crystal; space group; system; method; remark; result; experiment
MgTlO6Br; P312; -; WC; -; volume 11.7 Å³/atom; -
GaAl4N5; I-4; +3% uniaxial strain along [110], other dimensions held; MGGAC; -; calculated smallest direct gap 4.330 eV; -
KInBiH; P3m1; -; vdW-DF2; -; "shear modulus (Hill average) 9.83 GPa; Young's modulus (Hill average) 24.64 GPa; elastic constant C11 41.43 GPa; elastic constant C12 15.62 GPa; elastic constant C13 8.39 GPa; elastic constant C33 18.05 GPa"; -
ZrTiVSe6; Cm; -; PBEsol+DMFT; doubtful: differences from other cells or methods may come from unequal k-meshes, smearings or other settings; "largest lasting moment of a d shell in the paramagnet 1.323 μB; largest instantaneous moment of a d shell 2.144 μB; mass enhancement of the quasiparticles 1.994"; -
Au₂CdGeTe₄; I-42m; -; PET-OMat-S (machine-learned potential); -; volume 32.7 Å³/atom; -
LaRu₂Si₂; I4/mmm; with the lattice vectors of URu₂Si₂; DFT (PBEsol); -; density of states within about 0.2 eV of the Fermi level 0.462 states/eV per atom; -
KRbCd₂Ru₂Cl₁₂; C2; -; PET-OMat-S (machine-learned potential); without LO-TO splitting; highest zone-center phonon 294 cm-1; -
V₂PdAu; P4/mmm; with the lattice vectors of V₂PdCu; PET-OMat-S (machine-learned potential); -; "elastic constant C44 162.2 GPa; Poisson's ratio (Hill average) 0.322"; -
Ir₃Sn₇; Im-3m; -; DFT (PBEsol); -; formation energy -0.32 eV/atom; -
Mn₃PbGe₂; P6/mmm; -; SevenNet-0 (machine-learned potential); -; volume 17.1 Å³/atom; -
Ta3TiW2C3; P3m1; -; hybrid DFT (HSE06); -; volume 13.1 Å³/atom; -
SnGeSi₆; I-4; -1.2% (100) biaxial strain; DFT (PBEsol); doubtful: the gap is so narrow that the bands may be inverted; electron effective mass 0.26 m_e; -
NaAgTa2N4; P1; -; hybrid DFT (HSE06); -; "density 7.472 g/cm³; mean distance to the nearest neighbour 2.053 Å; lattice constant a 5.822 Å; lattice constant b 5.827 Å; lattice constant c 11.61 Å"; -
Mg2ZrPbO6; R3; +3% biaxial strain in the (0001) plane; SCAN; doubtful; hole mass (harmonic mean over directions) 1.263 m_e; -
Cd₂SnS₂Te; I4/mmm; -; DFT (PBEsol); -; calculated band gap 0.00 eV; -
HfTe₂ (hafnium ditelluride); P6₃mc; -; rev-vdW-DF2; -; volume 30.4 Å³/atom; -
4H-tin disulfide; P6₃mc; +2% [11-20] uniaxial strain; DFT (r2SCAN); -; "onset of strong absorption (10 per μm) 3.022 eV; reflectance at 589 nm 24.34 %; refractive index at 589 nm 2.947; extinction coefficient at 589 nm 0.019; refractive index at 193 nm 2.520; extinction coefficient at 193 nm 2.276"; unstrained SnS2 (P-3m1): refractive index 2.16 (at 589 nm, least principal value)
Mg₂SnSi₂O₈; C2/m; with the lattice vectors of Mg₂SnGe₂O₈; GW (G0W0@r²SCAN); -; calculated band gap 5.68 eV; -
MgGeP2; I-42d; +2% biaxial strain in the (001) plane; PET-OMat-S (machine-learned potential); -; "energy relative to the unstrained cell 4.451 meV/atom; mean in-plane stress, positive in tension 1.483 GPa"; -
Rh3Pt4; Immm; -1.2% uniaxial strain along [001]; PET-MAD-S 1.6 (machine-learned potential); -; "energy relative to the unstrained cell 1.680 meV/atom; uniaxial stress, positive in tension -3.096 GPa"; -
TaNbVO6; Cm; spins 120° spiral; WC; -; magnetic moment 0.00 μB/atom; -
Pt5ZnAl2; Cmmm; -; DFT (PBEsol); -; formation energy -0.80 eV/atom; -
Ti₂Mo₃; R-3m; -; DFT (r2SCAN); -; formation energy -0.15 eV/atom; -
CsMnFeCl₆; P312; -; MACE-MPA-0 (machine-learned potential); "not the ground state; without LO-TO splitting"; highest zone-center phonon 254 cm-1; -
Sn3O4; P21/c; -3% biaxial strain in the (100) plane; rev-vdW-DF2; -; calculated smallest direct gap 2.208 eV; -
SnGe₂SiSe₈; P-4; -1% (100) biaxial strain; HSE12; -; calculated smallest direct gap 2.996 eV; -
CoAl₄Cu₃; P3m1; -; PET-OMat-S (machine-learned potential); -; "elastic constant C44 41.55 GPa; Poisson's ratio (Hill average) 0.330; longitudinal speed of sound in a polycrystal 5.604 km/s; transverse speed of sound in a polycrystal 2.821 km/s; elastic Debye temperature 396.3 K"; -
PdTa₂Se₆; C2/m; -; DFT-LDA; doubtful: it includes the strain energy of another functional's geometry; formation energy -0.59 eV/atom; -
2H-tantalum ditelluride; P6₃/mmc; -; rVV10; -; formation energy -0.23 eV/atom; -
SrCu2NiF8; P2/m; -; DFT (PBEsol); not the ground state; formation energy -2.05 eV/atom; -
SrIn₂SnO₆; R-3; -0.5% (0001) biaxial strain; hybrid DFT (HSE06); -; electron effective mass 0.34 m_e; -
Ta5Nb2; I4/mmm; -1.5% biaxial strain in the (001) plane; PBEsol+DMFT; -; calculated band gap 0.00 eV; -